Computed values

Within rev-vdW-DF2, Cu3GeO4 (Cm) is found to have a near-Fermi-level density of states (DOS, window half-width ≈ 0.2 eV) of 0.525 states/eV per atom.

rock salt strontia (Fm-3m) ([001] axis strained uniaxially by +2%) was studied in PBEsol, where its ρ_calc equals 5.026 g cm⁻³, its average distance from each atom to its closest neighbor equals 2.557 Å, its d_min(O–first shell) equals 2.557 Å, its longest O–X distance (X = first-shell neighbor) equals 2.618 Å and its mean ε_trans equals -0.392 %. Experiment gives unstrained SrO (cubic, Fm-3m) a density of 5.05 g/cm³.